Simulation summary

Formula	Case	Method	Remark	Result
bilayer of MoSSe (S-Mo-Se from the bottom) in AbA AcA stacking	stacking written from the bottom layer up, anion sites capitalized	optB86b-vdW	not checked against measurements; sensitive to the choice of valence shells	ΔE_tot w.r.t. AbA BaB stacking 70.44 meV per unit cell; interlayer separation measured between the facing planes of atoms 3.676 Å
the reaction Ti(CH3)(NH)Cl3* → Ti(NH)Cl3* + CH3* on N/Ti-terminated TiN(100)	-	optB88-vdW//rev-vdW-DF2	this method puts whole depositions too far uphill	ΔEr (each adsorbed species calculated separately) -0.52 eV